Calculated properties

Task: estimate the r²SCAN result for Mn3Zn2Al (P-3m1) (species: Rh).
Answer: energy given off on taking up solid Rh 1.7 eV per Rh atom and first-step rhodium uptake by weight of starting material 21.3 %